Computed values

Within ωB97M-V/C-PCM//B3LYP-D4, the aqueous cleavage of the Ge-O bond of Ge(GeH3)2(OH)-OGeH3 (a cluster model of germanium's native oxide) by water (3 further explicit waters, in pure water, direct path with no adduct) (remark: this method missed its lab check) is found to have a ΔG of the reactant complex vs. separated reactants (25 °C) of 12.9 kJ mol⁻¹, a Gibbs energy of activation Δ‡G at 25 °C referenced to the separated reactants (Ge–O bond making and breaking, 2 hydrogen transfers) of 97.6 kJ mol⁻¹ and a Gibbs free energy of the product complex relative to the separated reactants at 25 °C of 27.4 kJ mol⁻¹. Within r²SCAN-D4//ωB97X-D3(BJ), the gas-phase abstraction Pt(CH3)3Cp + NH2 → Pt(CH2)(CH3)2Cp + NH3 (remark: the same calculation in ωB97M-V missed its lab check on activation energies) is found to have a Δ‡H at 298 K (doublet PES, referenced to separated reactants) of 0.1 kJ mol⁻¹. Within binary-encounter-Bethe (BEB) theory on Hartree-Fock orbitals with an ωB97M-V threshold, gaseous TeCl(OtBu) (name: (tert-butoxo)chlorotellurium) (remark: this method missed its lab check) is found to have a total electron ionization (EI) cross-section maximum of 19.3 Å². Within PBEsol, the band of the bend of OH bonded to Ga and In (the lower in wavenumber of 2 such; one mode per cell) at the reacting site after the step O-H* + O-Si(SiCl3)Cl2* → (O)2Si(SiCl3)Cl* + HCl (earlier: Si2Cl6 binds at O-H and loses Cl as HCl; SiCl3 = trichlorosilyl) on amorphous InGaZnO4 with 6.9 OH per nm² (1.2 nm² cell) (remark: not checked against measurements; one small patch, and a learned potential made the glass; another conformer than in r2SCAN+rVV10; a dipole slope is far from the other methods'; the product may have lower forms; less sure, as it couples to atoms that were held; rough, from few k-points) is found to have an IR band intensity per simulation cell (sum over both field directions parallel to the surface) of 37 km/mol. The reaction H2O → OH* + H* (dissociative adsorption) on bare Cu(111) (0.88 nm² cell) was studied in r²SCAN+rVV10, where its net charge of the reacting O atom from Bader analysis of the transition state equals -1.13 e and its net charge of the reacting H atom from Bader analysis of the transition state equals 0.10 e. Within r²SCAN+rVV10, hexafluorobutadiene adsorbed on Si0.5Ge0.5(100), with OH on each dimer's Si and H on its Ge, on alternate sides of the row (coverage 0.82 per nm², intact) (remark: one random arrangement of the alloy; at best metastable, as a reacted form is lower in r2SCAN+rVV10) is found to have a net charge of the adsorbed species by Bader partitioning of -0.03 e and an adsorption-induced change in vacuum level, ΔE_vac of 0.03 eV. perovskite CaTiO3 with 2 Na for Ca and 2 Ta for Ti in 8 formula units (one quasi-random cell, stress-free, space group P1, pseudocubic axes a ≤ b ≤ c) was studied in r²SCAN+rVV10 (remark: not checked against measurements; the perovskite cell's tilts and polarity may come from its cation order), where its average bond angle at anions shared by neighboring octahedra equals 154.2 deg and its maximum deviation of the cell angles from 90° equals 1.0 deg. Within r2SCAN, a Zn atom (bonded to 5 O; to 6 O without the defect; 3.72 Å from the defect) at interstitial H (charge -1; as a hydroxyl; nearest metals Ga at 2.5 Å, Zn at 2.5 Å, Zn at 2.5 Å, Zn at 2.6 Å and Ga at 2.7 Å) in amorphous Ga-Zn oxide (Ga:Zn = 2:1) (remark: not checked against measurements; a learned potential made the glass; metals trap two of the electrons; includes a lasting rearrangement of the glass; without the cell's charged background, about 0.2 eV higher per unit of positive charge; with the core hole its sign may differ) is found to have a Zn 1s binding energy shift in the initial-state approximation, relative to the Zn mean in the pristine film of -0.42 eV and an initial-state chemical shift of the Zn 1s XPS binding energy from the same atom's defect-free value of -0.02 eV. Within RPBE//r²SCAN+rVV10, the reaction H(g) + H* → H2(g) (abstraction by a radical) at a surface Si atom at a step's edge on H-covered 4H-SiC(000-1) surface with steps one bilayer high (2.62 nm² cell) (remark: r2SCAN+rVV10 missed its lab check on barriers; no saddle was found) is found to have an overall barrier height, largest energy difference between any state and a later, higher one, counting desorption of 0.00 eV. Within r²SCAN+rVV10, the etch step HBr(g) → Br (held as an anion, near the surface but with no covalent bond to it) + H (on 1 O) (HBr splitting its H-Br bond, starting over In and O) on hydroxylated bixbyite-type In2O3(111), 3.4 bridging OH/nm² (1.78 nm² cell) (remark: not checked against measurements) is found to have a reaction energy from separated reactants to product of -1.90 eV and a ΔE of the same dissociation, separated reactants to lowest-energy product found, bonding not necessarily as in the equation of -2.16 eV. A tin-vacancy complex (V_C–Sn_C) in C [Fd-3m, No. 227] (charge 0, spin 1, about D3d symmetry, nucleus: C with 3 C at 1.51 Å and 1 Sn at 2.09 Å, with the most spin, mean of 6 alike) was studied in r²SCAN on HSE06 geometries, where its atomic spin population (Voronoi partitioning) equals 0.235 electrons. Mg substituting for Ir at the Σ3 (111)[1-10] symmetric tilt grain boundary in CsCl-type IrAl (one solute atom per 0.62 nm²) was studied in PBEsol (remark: not checked against measurements), where its E_seg at the most stable segregation site, relative to a substitutional site in bulk IrAl (negative if bound) equals -0.82 eV. Within PBEsol, the band of the symmetric W-F stretch of F bonded to W (one mode per cell) at the reacting site after the step WF5* → WF4* + F* (earlier: WF6 dissociates at its bond to F) on bare Ru(0001) (1.0 nm² cell) (remark: such values missed their lab check in r2SCAN+rVV10; the product may have lower forms) is found to have a harmonic frequency of 687 cm⁻¹. An In atom (with a share of the trapped electrons; neighbours O at 2.05, 2.06, 2.18 and 2.39 Å; nearest metal Ga at 2.66 Å; 1.82 Å from the defect) at an O vacancy holding one H (charge -1; as H on metal; the missing O was bonded to 3 In and 1 Ga; nearest metals Ga at 1.6 Å, In at 1.8 Å, In at 2.3 Å, In at 2.7 Å and In at 3.4 Å) in amorphous mixed oxide of indium, gallium and zinc in the atomic proportions 3:1:1 was studied in r2SCAN (remark: such values missed their lab check, which had only other elements; a learned potential made the glass; metals trap two of the electrons, and in HSE06 such forms are almost never as stable as charge +1), where its QCC C_Q for In-115 equals -232 MHz and its quadrupole asymmetry parameter η equals 0.79. the elementary step Ni(CH2CHCH2)2* → Ni(CH2CHCH2)(CH2CHCH)* + H* on NiSi(111) (Ni/Si termination, N(CH3)2 precoverage 2.6 nm⁻²) (1.16 nm² cell) was studied in harmonic transition-state theory on rev-vdW-DF2 (remark: this method missed its lab check on clean surfaces' barriers; the layer rearranges into a higher form than its reference, and a lower one may exist; any barrier to entering the layer is left out; may be too fast, as any rise to the separated fragments isn't counted), where its log10 of the reactive uptake coefficient at 300 °C, excluding site blocking by the layer equals 0.0. Within HSE06 at r²SCAN's lattice, the carbon-carbon pair (C_O–C_O) in ordered Hf0.5Zr0.5O2 [Pc, No. 7] (polar orthorhombic phase, Hf and Zr in alternate (001) planes, charge +4, at a 4-fold site of O, C1 symmetry, local vibrational mode: the 2nd highest of 4) (remark: its lab check passed, but had no case like this; the structure may be metastable in r2SCAN) is found to have a harmonic vibrational frequency of 1168 cm⁻¹.